DFT results

* wurtzite Ga0.75Sc0.25N doped with 8.33% Al on the cation sites, single-domain, fully relaxed Ga32Sc12Al4N48 supercell, one special quasi-random structure: LDA (remark: the same calculation in r2SCAN+rVV10 missed its lab check) d33 10.3 pm/V, d31 -4.1 pm/V, d15 -3.6 pm/V, piezoelectric strain coefficient d33,f of a laterally clamped film, along c 6.33 pm/V